Calculated properties

Al2Se5 in I4/m, tetragonal, (001) in-plane biaxial strain of -0.5%
functional: HISS
theoretical bandgap: 2.65 eV

MgHg3ZnTe5 in R3m, rhombohedral, uniaxially strained by +1.2% along [11-20]
functional: GGA-PBEsol
theoretical bandgap: 0.00 eV

PbCaS2 in R-3m, rhombohedral
functional: HISS
theoretical bandgap: 2.70 eV

HfWS2Te2 in P3m1, trigonal
functional: r2SCAN meta-GGA
theoretical bandgap: 0.00 eV

chalcopyrite silver indium sulfide in I-42d, tetragonal, sheared by +4.5% between the [100] and [001] axes
functional: HSE06 hybrid DFT
theoretical bandgap: 1.50 eV
experiment: unstrained AgInS2 (chalcopyrite, I-42d): band gap = 1.9 eV (direct, at unspecified low temperature, electroreflectance)

Al2PAs in C2/m, monoclinic, at the lattice parameters of Ga2PAs
functional: GGA-PBEsol
theoretical bandgap: 0.28 eV

Hf2ZrIn3 in Cmmm
functional: DFT-LDA
theoretical bandgap: 0.00 eV

Ru5Ge in P2/m, monoclinic
functional: AM05
theoretical bandgap: 0.00 eV